TaN/o-Hf$_{0.5}$Zr$_{0.5}$O$_2$/TaN stack in short circuit ((001)-oriented Pca2_1 film, Ta-terminated (111) electrodes), 8 cation planes thick, ordered alloy, rock-salt TaN strained to fit the film, abrupt single-domain model, polarization counted from cubic fluorite, with 1/2 O added for each outermost cation at its top interface, polarized away from the top interface, at the interface that the polarization points away from by r2SCAN+rVV10 (remark: not checked against measurements; an electrode reconstructed) -> interface distance d from the film's terminal cations to the electrode's first atomic layer 2.92 Å, intralayer buckling of the electrode's 1st layer 0.23 Å, QTAIM charge per unit area on the closer half of the electrode 8.93 e/nm², Bader atomic charge averaged over the film's outermost O atoms -1.34 e, z(outermost O) − z(outermost cations) in the film (z pointing outward) 1.70 Å